When gaseous CF3OCF=CF2⁺ (doublet, cation of: perfluoro(methyl vinyl ether)) is calculated with ωB97X-D3(BJ), the length of the shortest C-F bond is 1.270 Å, the greatest internuclear distance among the carbon–fluorine bonds is 1.304 Å, the bonded C–C distance is 1.414 Å, the length of the shortest C-O bond is 1.278 Å and the greatest internuclear distance among the carbon–oxygen bonds is 1.495 Å.

We ran ωB97X-D3(BJ) on gaseous C2F5COF⁻ (doublet, anion of: pentafluoropropionyl fluoride) and found that its length of the shortest C-F bond is 1.337 Å, its greatest internuclear distance among the carbon–fluorine bonds is 1.454 Å, its shortest bond distance r(C–C) is 1.519 Å, its length of the longest carbon–carbon bond is 1.553 Å and its r(C–O) is 1.244 Å.